Relaxed structures from a DFT study of interstitial H near the interface of Al2O3 on 4H-SiC(0001)

They can include metastable forms and reference structures, such as a clean host or a free molecule. Learned potentials proposed many of the starting structures, and made any amorphous part.

A periodic cell (Al50C75H5O81Si75, charge -1), relaxed in r2SCAN:
286
Lattice="11.0974 0 0 -0.4268 11.0892 0 0.2194 0.2714 24.2736" pbc="T T T"
C 8.204 0.795 0.115
C 4.302 4.44 0.135
C 0.52 8.247 0.143
C 10.352 3.099 0.241
C 6.511 6.682 0.213
C 5.603 9.624 0.211
C 0.123 0.116 0.314
C 5.194 1.497 0.279
C 2.267 2.302 0.263
C 7.33 3.731 0.258
C 3.488 7.514 0.296
C 8.712 8.913 0.257
C 1.31 5.253 0.399
C 9.489 5.986 0.426
C 2.61 10.331 0.354
Si 4.776 6.185 0.746
Si 6.507 0.259 0.793
Si 8.627 2.518 0.798
Si 5.609 3.253 0.823
Si 6.912 8.411 0.798
Si 9.042 10.692 0.82
Si 3.504 0.963 0.869
Si 0.488 1.867 0.882
Si 2.67 4.035 0.933
Si 7.745 5.455 0.888
Si 1.761 7.014 0.884
Si 9.957 7.712 0.958
Si 3.944 9.205 0.972
Si 0.935 9.922 0.968
Si 10.731 4.75 1.076
C 6.489 0.302 2.723
C 8.624 2.521 2.735
C 5.614 3.264 2.74
C 4.762 6.222 2.702
C 6.935 8.44 2.725
C 9.052 10.671 2.74
C 3.489 1.049 2.77
C 0.525 1.817 2.777
C 2.635 4.016 2.804
C 7.752 5.476 2.785
C 1.778 6.979 2.786
C 9.919 7.712 2.825
C 3.936 9.184 2.838
C 0.914 9.916 2.836
C 10.736 4.75 2.901
Si 1.787 0.563 3.412
Si 9.894 1.305 3.387
Si 6.909 2.03 3.357
Si 3.924 2.773 3.401
Si 9.012 4.238 3.433
Si 6.035 4.991 3.377
Si 3.073 5.751 3.397
Si 8.188 7.206 3.398
Si 5.219 7.939 3.379
Si 2.219 8.695 3.439
Si 10.31 9.443 3.433
Si 7.339 10.169 3.368
Si 4.361 10.914 3.405
Si 0.937 3.52 3.455
Si 0.086 6.486 3.465
C 1.779 0.562 5.307
C 9.89 1.305 5.294
C 6.899 2.037 5.274
C 3.915 2.78 5.301
C 0.931 3.518 5.335
C 9.023 4.251 5.323
C 6.039 4.999 5.285
C 3.063 5.744 5.302
C 0.077 6.481 5.343
C 8.183 7.214 5.301
C 5.205 7.945 5.29
C 2.209 8.69 5.328
C 10.308 9.44 5.32
C 7.329 10.169 5.279
C 4.344 10.917 5.301
Si 6.477 0.312 5.91
Si 3.488 1.056 5.922
Si 0.499 1.789 5.934
Si 8.596 2.528 5.926
Si 5.626 3.275 5.911
Si 2.64 4.016 5.933
Si 10.737 4.75 5.946
Si 7.745 5.491 5.926
Si 4.77 6.231 5.928
Si 9.883 7.714 5.941
Si 6.902 8.447 5.923
Si 3.924 9.185 5.926
Si 0.924 9.924 5.935
Si 9.028 10.67 5.925
Si 1.785 6.968 5.953
C 6.464 0.311 7.8
C 3.48 1.058 7.807
C 0.495 1.789 7.819
C 8.588 2.532 7.82
C 5.625 3.283 7.806
C 2.632 4.017 7.824
C 10.732 4.75 7.832
C 7.75 5.5 7.816
C 4.763 6.235 7.822
C 1.777 6.962 7.841
C 9.881 7.717 7.82
C 6.891 8.451 7.817
C 3.912 9.189 7.824
C 0.923 9.918 7.821
C 9.023 10.672 7.812
Si 8.157 0.801 8.441
Si 5.192 1.554 8.422
Si 2.205 2.289 8.442
Si 10.3 3.016 8.441
Si 4.342 4.509 8.446
Si 10.739 11.147 8.443
Si 7.324 3.79 8.464
Si 1.342 5.237 8.468
Si 9.453 5.999 8.46
Si 6.473 6.724 8.463
Si 3.483 7.466 8.466
Si 0.489 8.192 8.463
Si 8.595 8.945 8.452
Si 5.615 9.681 8.468
Si 2.627 10.425 8.451
C 8.135 0.795 10.335
C 5.184 1.569 10.292
C 2.204 2.296 10.347
C 10.284 3.004 10.322
C 4.335 4.505 10.344
C 9.462 6.016 10.338
C 8.584 8.951 10.331
C 2.621 10.437 10.349
C 10.738 11.134 10.331
C 7.328 3.809 10.392
C 1.329 5.222 10.378
C 6.472 6.723 10.351
C 3.468 7.467 10.369
C 0.491 8.183 10.362
C 5.6 9.684 10.383
Si 3.49 1.077 10.941
Si 0.486 1.78 10.91
Si 8.572 2.513 10.9
Si 5.619 3.279 10.94
Si 2.627 4.017 10.945
Si 9.009 10.667 10.922
Si 6.42 0.329 10.983
Si 10.688 4.739 10.969
Si 4.771 6.237 10.959
Si 1.76 6.939 10.976
Si 9.865 7.739 10.987
Si 6.881 8.443 11.009
Si 3.891 9.196 10.978
Si 0.924 9.904 10.966
Si 7.786 5.561 11.054
H 0.511 1.745 12.388
H 4.738 6.201 12.451
O 6.214 0.459 12.625
O 3.604 1.166 12.607
O 8.465 2.414 12.559
O 5.583 3.181 12.614
O 2.754 4.022 12.622
O 10.543 4.66 12.553
O 1.833 6.893 12.639
O 9.747 7.912 12.642
O 6.905 8.316 12.607
O 3.778 9.313 12.625
O 0.928 9.726 12.611
O 9.079 10.734 12.559
O 7.974 5.737 12.685
Al 4.267 10.915 13.544
Al 3.962 2.875 13.557
Al 8.072 7.437 13.592
Al 6.894 2.261 13.682
Al 9.335 4.088 13.705
Al 2.054 8.53 13.676
Al 10.118 9.432 13.741
Al 9.558 1.048 13.776
Al 2.542 5.441 13.925
O 10.312 2.621 14.199
O 7.693 3.722 14.54
O 10.442 11.113 14.46
O 7.953 0.999 14.601
O 5.001 1.794 14.602
O 2.744 10.162 14.621
O 3.879 4.362 14.723
O 2.894 7.108 14.717
O 8.663 8.873 14.658
O 0.497 8.836 14.788
O 1.998 1.653 14.869
O 1.226 4.585 14.927
Al 1.076 11.004 14.861
Al 0.718 2.821 15.078
O 9.679 5.221 15.11
O 5.232 10.347 15.09
O 7.529 6.816 15.259
Al 7.761 5.105 15.685
Al 6.677 11.164 15.796
Al 0.1 5.552 15.927
Al 3.897 9.586 16.056
Al 4.683 1.442 16.299
Al 8.067 8.342 16.283
Al 4.367 4.421 16.417
Al 2.854 7.195 16.484
O 6.151 4.37 16.582
O 0.991 6.917 16.579
Al 0.399 8.645 16.634
O 11.058 2.448 16.701
O 0.595 10.664 16.662
O 6.362 1.407 16.808
O 4.522 7.993 16.816
O 2.32 8.915 16.874
O 7.418 10.041 16.932
O 3.565 11.088 17.013
O 9.698 8.426 17.09
O 3.983 2.827 17.17
O 3.187 5.555 17.25
O 8.566 4.902 17.337
Al 0.367 0.989 17.546
Al 6.944 2.977 17.5
O 0.194 4.81 17.57
O 8.594 2.4 17.748
Al 9.933 3.619 17.669
O 7.114 7.457 17.826
Al 2.041 10.516 17.821
O 1.958 1.147 18.298
Al 1.746 5.269 18.36
Al 5.327 7.774 18.427
Al 8.19 6.204 18.477
O 0.529 8.879 18.648
Al 3.245 2.268 18.694
Al 7.126 10.28 18.711
O 10.408 0.465 18.873
Al 9.886 8.583 18.878
O 5.532 9.575 18.913
O 6.357 3.328 19.129
O 2.173 3.649 19.153
O 9.604 6.902 19.313
Al 9.031 1.65 19.363
O 10.268 3.057 19.362
O 2.6 10.082 19.41
O 7.391 0.818 19.49
O 4.531 1.285 19.535
O 5.37 6.217 19.585
O 8.379 9.371 19.57
O 1.587 6.46 19.672
O 3.704 7.953 19.651
Al 1.941 8.379 19.738
Al 4.253 10.535 19.729
O 7.889 5.289 19.932
Al 0.747 3.099 20.085
Al 6.183 4.773 20.202
Al 5.975 2.072 20.343
Al 10.909 0.238 20.633
O 1.06 1.535 20.843
Al 9.241 6.126 20.927
Al 4.363 6.967 20.907
O 10.352 9.591 21.024
O 9.477 1.118 21.14
O 4.902 3.48 21.111
O 0.669 4.322 21.274
Al 8.544 9.186 21.418
O 4.744 10.651 21.42
Al 1.425 6.008 21.453
O 8.21 7.423 21.635
O 1.599 8.466 21.566
O 3.31 5.726 21.67
O 10.797 6.773 21.711
O 7.195 2.325 21.79
O 5.636 7.926 21.776
H 3.504 11.04 21.785
O 6.466 5.203 22.002
O 7.285 10.294 22.002
O 2.464 11.014 21.955
O 9.201 4.64 22.08
Al 8.218 0.909 22.369
Al 1.917 1.287 22.369
Al -0.077 8.436 22.389
Al 4.019 4.235 22.465
Al 6.816 6.859 22.539
Al 5.664 9.616 22.494
Al 7.615 3.94 22.581
Al 10.815 4.325 22.781
Al 2.382 9.478 22.929
O 2.719 2.766 22.991
O 0.554 0.494 23.138
O 9.384 9.106 23.118
O 3.607 8.217 23.158
O 1.177 5.396 23.263
H 5.383 1.758 23.454
H 9.745 6.303 23.61

A periodic cell (Al50C75H5O81Si75, charge +1), relaxed in HSE06:
286
Lattice="11.0974 0 0 -0.4268 11.0892 0 0.2194 0.2714 24.2736" pbc="T T T"
C 8.178 0.808 0.141
C 7.315 3.764 0.219
C 4.295 4.478 0.214
C 6.479 6.686 0.216
C 8.708 8.933 0.234
C 5.586 9.654 0.182
C 0.029 0.149 0.286
C 5.181 1.552 0.346
C 10.316 3.101 0.256
C 3.417 7.556 0.275
C 0.448 8.207 0.298
C 2.62 10.529 0.307
C 2.228 2.372 0.382
C 1.275 5.255 0.372
C 9.457 6.001 0.424
Si 6.488 0.291 0.819
Si 8.602 2.529 0.815
Si 4.735 6.233 0.781
Si 6.902 8.431 0.782
Si 0.467 1.869 0.908
Si 5.613 3.297 0.878
Si 7.726 5.474 0.903
Si 1.714 7.025 0.909
Si 3.926 9.242 0.923
Si 0.877 9.948 0.856
Si 9.004 10.705 0.887
Si 3.5 1.111 1.024
Si 2.635 4.084 1.014
Si 9.909 7.714 1.021
Si 10.696 4.761 1.071
C 6.467 0.317 2.737
C 8.597 2.541 2.737
C 4.734 6.258 2.713
C 6.91 8.462 2.708
C 0.495 1.834 2.795
C 5.605 3.296 2.771
C 7.731 5.495 2.788
C 1.753 6.987 2.798
C 3.892 9.23 2.79
C 0.909 9.965 2.761
C 9.015 10.682 2.775
C 3.474 1.094 2.857
C 2.615 4.058 2.858
C 10.714 4.767 2.896
C 9.875 7.726 2.862
Si 1.756 0.587 3.432
Si 9.869 1.323 3.404
Si 6.891 2.047 3.381
Si 8.992 4.256 3.441
Si 6.018 5.024 3.397
Si 3.05 5.786 3.435
Si 8.155 7.227 3.418
Si 5.187 7.976 3.367
Si 2.183 8.723 3.413
Si 10.301 9.466 3.426
Si 7.312 10.182 3.391
Si 4.344 10.937 3.429
Si 3.912 2.821 3.454
Si 0.91 3.539 3.476
Si 0.059 6.5 3.477
C 1.76 0.576 5.316
C 9.871 1.32 5.3
C 6.883 2.049 5.284
C 3.902 2.803 5.33
C 0.913 3.531 5.346
C 9.006 4.265 5.323
C 6.021 5.02 5.292
C 3.048 5.765 5.321
C 0.059 6.492 5.347
C 8.157 7.231 5.306
C 5.18 7.971 5.275
C 2.188 8.712 5.306
C 10.303 9.459 5.311
C 7.31 10.18 5.288
C 4.328 10.928 5.311
Si 6.461 0.323 5.923
Si 3.471 1.069 5.934
Si 0.481 1.802 5.944
Si 8.581 2.54 5.932
Si 5.615 3.292 5.926
Si 2.622 4.035 5.949
Si 7.729 5.507 5.929
Si 4.755 6.253 5.932
Si 9.867 7.731 5.934
Si 6.879 8.461 5.927
Si 3.9 9.201 5.928
Si 0.911 9.939 5.941
Si 9.014 10.683 5.924
Si 10.72 4.762 5.952
Si 1.766 6.988 5.952
C 6.452 0.316 7.806
C 3.47 1.064 7.815
C 0.486 1.794 7.825
C 8.579 2.536 7.818
C 5.618 3.29 7.811
C 2.622 4.024 7.83
C 10.722 4.755 7.831
C 7.74 5.508 7.808
C 4.754 6.247 7.819
C 1.764 6.973 7.835
C 9.869 7.727 7.81
C 6.875 8.457 7.813
C 3.894 9.196 7.824
C 0.915 9.925 7.823
C 9.013 10.678 7.809
Si 8.146 0.807 8.442
Si 5.182 1.559 8.426
Si 2.198 2.295 8.449
Si 10.29 3.019 8.438
Si 4.335 4.518 8.439
Si 9.444 6.006 8.446
Si 8.581 8.95 8.441
Si 10.729 11.15 8.441
Si 7.321 3.797 8.452
Si 1.334 5.244 8.462
Si 6.465 6.73 8.457
Si 3.471 7.471 8.459
Si 0.478 8.199 8.457
Si 5.602 9.682 8.465
Si 2.615 10.433 8.46
C 8.124 0.794 10.339
C 5.181 1.566 10.299
C 10.277 2.998 10.316
C 4.337 4.505 10.332
C 9.461 6.015 10.316
C 6.47 6.718 10.341
C 8.576 8.95 10.319
C 10.733 11.13 10.326
C 2.204 2.295 10.356
C 7.333 3.812 10.362
C 1.332 5.22 10.366
C 3.46 7.461 10.357
C 0.485 8.179 10.354
C 5.591 9.671 10.373
C 2.612 10.441 10.369
Si 0.481 1.776 10.9
Si 8.562 2.516 10.89
Si 5.634 3.284 10.902
Si 2.633 4.017 10.934
Si 10.691 4.736 10.939
Si 4.768 6.236 10.944
Si 9.002 10.666 10.902
Si 6.408 0.312 10.979
Si 3.492 1.084 10.959
Si 7.789 5.553 11.024
Si 1.756 6.934 10.962
Si 9.858 7.734 10.957
Si 6.878 8.433 11
Si 3.882 9.183 10.96
Si 0.908 9.895 10.967
H 0.517 1.723 12.375
H 4.736 6.205 12.435
O 10.571 4.656 12.521
O 9.076 10.723 12.542
O 6.182 0.376 12.618
O 3.638 1.179 12.645
O 8.438 2.451 12.554
O 5.64 3.208 12.576
O 2.797 4.02 12.615
O 1.836 6.878 12.627
O 9.737 7.895 12.615
O 6.917 8.289 12.6
O 3.763 9.28 12.615
O 0.881 9.686 12.619
O 7.992 5.701 12.656
Al 4.078 2.938 13.514
Al 8.104 7.39 13.538
Al 4.239 10.85 13.461
Al 9.351 4.055 13.632
Al 6.906 2.337 13.729
Al 1.997 8.465 13.672
Al 10.118 9.419 13.678
Al 9.555 1.017 13.755
Al 2.546 5.394 13.916
O 10.331 2.58 14.11
O 10.416 11.069 14.464
O 7.953 1.01 14.599
O 5.151 1.973 14.629
O 7.74 3.737 14.583
O 8.688 8.863 14.639
O 2.692 10.073 14.625
O 3.944 4.384 14.703
O 2.826 7.046 14.741
O 0.445 8.771 14.791
O 1.271 4.479 14.93
Al 1.026 10.919 14.904
O 1.962 1.536 14.986
Al 0.697 2.723 15.045
O 9.759 5.181 15.024
O 7.611 6.774 15.223
O 5.093 10.533 15.174
Al 7.969 5.099 15.704
Al 6.68 11.189 15.786
Al 0.135 5.414 15.934
Al 3.774 9.588 16.068
Al 4.739 1.305 16.205
Al 8.065 8.33 16.198
Al 4.454 4.323 16.378
Al 2.802 7.111 16.495
O 10.897 2.327 16.608
O 0.915 6.833 16.622
Al 0.32 8.54 16.6
O 0.506 10.544 16.697
O 6.223 4.342 16.762
O 4.483 7.993 16.796
O 6.391 1.367 16.909
O 2.257 8.822 16.887
O 7.35 9.991 16.882
O 4.027 2.708 17.099
O 3.446 11.081 17.069
O 3.252 5.458 17.226
O 8.918 5.065 17.308
O 9.598 8.269 17.258
Al 0.251 0.931 17.542
O 0.377 4.588 17.552
Al 6.836 2.936 17.715
Al 10.034 3.525 17.736
O 7.207 7.428 17.668
Al 1.904 10.328 17.889
O 8.517 2.633 18.162
Al 8.681 6.567 18.242
Al 5.562 7.768 18.18
Al 1.923 4.924 18.323
O 1.831 0.975 18.4
Al 3.276 1.999 18.533
O 9.616 11.193 18.459
O 0.467 8.889 18.682
Al 7.086 10.264 18.662
Al 9.828 9.44 18.922
O 5.51 9.461 18.879
O 10.682 2.541 19.198
O 2.386 3.41 19.195
Al 9.157 1.431 19.436
O 6.124 3.485 19.367
O 2.781 9.994 19.367
O 7.371 0.749 19.534
O 4.622 1.226 19.512
O 5.161 6.548 19.541
O 10 6.819 19.493
O 7.893 5.657 19.621
O 1.641 6.077 19.625
O 8.156 9.192 19.554
Al 4.383 10.556 19.669
Al 0.553 7.47 19.771
H 2.751 9.041 19.835
Al 6.276 5.176 19.922
Al 1.018 2.754 20.167
Al 5.942 2.1 20.492
Al 9.098 6.071 20.84
O 2.899 8.137 20.763
O 10.17 9.659 20.777
O 9.708 1.048 21.135
O 1.636 1.356 21.103
Al 4.226 7.078 21.098
O 0.706 4.106 21.25
Al 8.551 9.154 21.392
O 4.47 10.275 21.409
Al 1.624 5.714 21.481
O 4.509 2.627 21.647
O 0.393 7.157 21.558
Al -0.112 11.147 21.583
O 3.452 5.51 21.652
O 8.277 7.353 21.714
O 7.289 2.312 21.767
O 6.451 5.138 21.769
O 5.66 7.899 21.835
O 9.248 4.661 21.958
O 1.144 9.819 21.986
O 7.304 10.319 21.969
Al 2.87 9.465 22.099
Al 3.087 1.533 22.168
Al 8.416 0.898 22.389
Al 7.631 3.922 22.536
Al 5.734 9.63 22.492
Al 6.809 6.797 22.564
Al 4.029 4.117 22.671
Al 0.105 8.565 22.693
Al 10.852 4.146 22.763
O 3.462 8.134 23.137
O 9.438 9.127 23.095
O 2.943 11.123 23.119
O 11.102 0.632 23.179
O 2.655 2.9 23.203
O 1.147 5.323 23.232
H 5.378 1.813 23.528
H 9.721 6.318 23.607

A periodic cell (Al50C75H5O81Si75, charge -1), relaxed in HSE06:
286
Lattice="11.0974 0 0 -0.4268 11.0892 0 0.2194 0.2714 24.2736" pbc="T T T"
C 8.191 0.788 0.124
C 4.299 4.438 0.141
C 6.503 6.677 0.225
C 0.462 8.212 0.171
C 5.606 9.611 0.237
C 2.621 10.349 0.208
C 0.093 0.136 0.318
C 5.197 1.497 0.282
C 2.263 2.307 0.254
C 10.348 3.106 0.251
C 7.328 3.726 0.266
C 3.48 7.511 0.303
C 8.697 8.919 0.266
C 1.304 5.254 0.397
C 9.475 5.979 0.438
Si 6.501 0.252 0.806
Si 3.499 0.967 0.843
Si 8.626 2.515 0.805
Si 5.607 3.251 0.831
Si 4.765 6.186 0.769
Si 6.914 8.406 0.819
Si 9.031 10.69 0.847
Si 0.483 1.871 0.902
Si 2.66 4.037 0.934
Si 7.739 5.449 0.901
Si 1.738 7.025 0.867
Si 0.933 9.902 0.863
Si 9.937 7.707 0.975
Si 3.926 9.209 0.956
Si 10.726 4.753 1.087
C 6.485 0.302 2.729
C 8.621 2.521 2.739
C 5.611 3.265 2.744
C 4.758 6.221 2.713
C 6.93 8.438 2.738
C 3.483 1.045 2.75
C 0.522 1.826 2.788
C 2.631 4.018 2.805
C 7.746 5.475 2.795
C 1.773 6.981 2.779
C 9.904 7.712 2.84
C 3.919 9.197 2.824
C 0.92 9.924 2.773
C 9.044 10.676 2.755
C 10.733 4.753 2.911
Si 1.783 0.558 3.392
Si 9.892 1.308 3.393
Si 6.906 2.03 3.359
Si 3.918 2.771 3.392
Si 9.009 4.239 3.437
Si 6.031 4.992 3.385
Si 3.065 5.755 3.396
Si 8.182 7.206 3.411
Si 5.207 7.946 3.372
Si 2.205 8.701 3.418
Si 10.317 9.447 3.413
Si 7.335 10.169 3.376
Si 4.353 10.918 3.399
Si 0.935 3.525 3.461
Si 0.082 6.492 3.464
C 1.777 0.562 5.293
C 9.888 1.31 5.296
C 6.897 2.039 5.274
C 3.911 2.78 5.295
C 0.93 3.522 5.338
C 9.021 4.253 5.326
C 6.035 5.002 5.289
C 3.058 5.747 5.3
C 0.075 6.485 5.343
C 8.177 7.216 5.309
C 5.197 7.951 5.284
C 2.202 8.695 5.314
C 10.312 9.446 5.308
C 7.326 10.172 5.282
C 4.34 10.92 5.295
Si 6.473 0.315 5.906
Si 3.483 1.057 5.914
Si 0.499 1.791 5.927
Si 8.594 2.531 5.925
Si 5.623 3.276 5.908
Si 2.639 4.02 5.929
Si 10.735 4.754 5.944
Si 7.742 5.493 5.928
Si 4.765 6.236 5.923
Si 1.782 6.973 5.946
Si 9.883 7.72 5.933
Si 6.896 8.45 5.921
Si 3.917 9.19 5.916
Si 0.923 9.928 5.926
Si 9.029 10.672 5.917
C 6.462 0.314 7.796
C 3.478 1.061 7.8
C 0.495 1.791 7.814
C 8.586 2.534 7.818
C 5.624 3.286 7.803
C 2.632 4.021 7.821
C 10.731 4.754 7.83
C 7.748 5.502 7.815
C 4.761 6.24 7.818
C 1.776 6.967 7.836
C 9.88 7.722 7.814
C 6.887 8.456 7.814
C 3.908 9.194 7.817
C 0.923 9.921 7.814
C 9.024 10.674 7.806
Si 8.157 0.803 8.434
Si 5.19 1.558 8.414
Si 2.205 2.294 8.435
Si 10.3 3.019 8.431
Si 4.343 4.512 8.44
Si 8.593 8.948 8.444
Si 2.625 10.429 8.443
Si 10.739 11.149 8.434
Si 7.324 3.793 8.461
Si 1.342 5.241 8.464
Si 9.453 6.003 8.454
Si 6.472 6.729 8.456
Si 3.482 7.472 8.46
Si 0.488 8.196 8.456
Si 5.611 9.686 8.462
C 8.136 0.797 10.329
C 5.184 1.573 10.285
C 2.205 2.302 10.34
C 10.286 3.006 10.309
C 4.339 4.509 10.338
C 9.463 6.021 10.332
C 6.471 6.729 10.34
C 8.584 8.955 10.323
C 2.619 10.443 10.342
C 10.741 11.136 10.321
C 7.331 3.813 10.39
C 1.33 5.226 10.378
C 3.468 7.474 10.362
C 0.491 8.186 10.354
C 5.599 9.69 10.378
Si 3.49 1.082 10.93
Si 0.486 1.783 10.895
Si 8.578 2.515 10.889
Si 5.624 3.281 10.932
Si 2.632 4.021 10.938
Si 4.771 6.244 10.945
Si 9.014 10.67 10.912
Si 6.419 0.335 10.974
Si 10.684 4.739 10.96
Si 7.786 5.571 11.046
Si 1.763 6.945 10.971
Si 9.865 7.744 10.978
Si 6.882 8.447 11
Si 3.889 9.205 10.972
Si 0.924 9.904 10.96
H 0.505 1.749 12.373
H 4.743 6.209 12.437
O 8.485 2.405 12.55
O 10.527 4.645 12.543
O 9.094 10.732 12.548
O 6.218 0.477 12.618
O 3.604 1.177 12.594
O 5.598 3.173 12.61
O 2.775 4.027 12.617
O 1.844 6.902 12.633
O 9.75 7.917 12.633
O 6.908 8.326 12.597
O 3.772 9.331 12.619
O 0.93 9.717 12.604
O 7.959 5.763 12.671
Al 3.985 2.872 13.539
Al 4.266 10.94 13.549
Al 8.069 7.438 13.578
Al 6.923 2.245 13.652
Al 9.359 4.049 13.712
Al 2.074 8.534 13.66
Al 10.122 9.425 13.732
Al 9.567 1.027 13.773
Al 2.554 5.422 13.928
O 10.328 2.591 14.207
O 7.71 3.711 14.523
O 10.433 11.089 14.471
O 7.958 0.987 14.593
O 4.968 1.76 14.598
O 2.754 10.147 14.63
O 3.883 4.33 14.733
O 2.907 7.091 14.711
O 8.67 8.862 14.656
O 0.519 8.863 14.797
O 1.983 1.602 14.906
O 1.239 4.554 14.926
Al 1.062 10.957 14.881
Al 0.726 2.786 15.096
O 9.7 5.176 15.124
O 5.235 10.349 15.091
O 7.557 6.805 15.258
Al 7.785 5.093 15.675
Al 6.681 11.159 15.796
Al 0.122 5.524 15.926
Al 3.905 9.578 16.05
Al 4.679 1.417 16.301
Al 8.081 8.334 16.282
Al 4.376 4.387 16.425
Al 2.865 7.182 16.475
O 6.16 4.347 16.567
O 0.998 6.907 16.555
Al 0.407 8.632 16.642
O 11.076 2.438 16.727
O 0.601 10.655 16.696
O 6.363 1.401 16.794
O 4.532 7.995 16.814
O 2.329 8.899 16.897
O 7.41 10.033 16.943
O 3.58 11.064 17.035
O 9.708 8.427 17.097
O 4.014 2.796 17.224
O 3.197 5.537 17.238
O 8.571 4.905 17.341
Al 6.948 2.964 17.486
Al 0.395 0.99 17.583
O 0.213 4.799 17.574
O 8.596 2.392 17.731
Al 9.929 3.619 17.663
O 7.129 7.462 17.827
Al 2.056 10.499 17.824
O 1.992 1.117 18.346
Al 1.772 5.24 18.356
Al 5.344 7.767 18.42
Al 8.201 6.206 18.485
O 0.539 8.847 18.657
Al 7.143 10.272 18.73
Al 3.276 2.236 18.757
O 10.423 0.488 18.903
Al 9.893 8.579 18.884
O 5.561 9.559 18.987
O 6.37 3.332 19.116
O 2.174 3.627 19.159
O 9.612 6.903 19.32
Al 9.026 1.653 19.359
O 10.223 3.091 19.365
O 7.385 0.823 19.478
O 5.363 6.196 19.548
O 2.569 10.081 19.455
O 3.724 7.958 19.611
O 8.416 9.387 19.596
O 4.556 1.197 19.664
O 1.616 6.437 19.658
Al 1.94 8.304 19.722
Al 4.252 10.417 19.848
O 7.891 5.314 19.946
Al 0.702 3.17 20.077
Al 6.195 4.779 20.196
Al 5.992 2.103 20.334
Al 10.878 0.271 20.685
H 2.102 10.849 20.759
O 0.958 1.638 20.862
Al 9.269 6.153 20.947
Al 4.373 6.947 20.875
O 9.412 1.101 21.141
O 4.89 3.498 21.071
O 10.394 9.624 21.078
O 0.647 4.386 21.268
Al 1.438 6.052 21.476
Al 8.563 9.193 21.463
O 1.728 8.42 21.557
O 4.373 10.174 21.594
O 3.321 5.73 21.662
O 10.831 6.833 21.716
O 8.239 7.426 21.675
O 5.68 7.825 21.743
O 2.044 11.005 21.734
O 7.164 2.308 21.8
O 6.47 5.161 22.005
O 7.191 10.271 21.966
O 9.204 4.659 22.089
Al 8.176 0.878 22.386
Al 1.789 1.367 22.396
Al 0.034 8.488 22.438
Al 4.048 4.256 22.46
Al 7.63 3.922 22.591
Al 6.848 6.805 22.552
Al 5.652 9.458 22.559
Al 2.861 9.648 22.596
Al 10.818 4.351 22.796
O 2.712 2.759 23.011
O 9.368 9.165 23.146
O 0.406 0.666 23.172
O 3.733 8.202 23.195
O 1.184 5.396 23.273
H 5.396 1.763 23.459
H 9.741 6.318 23.624
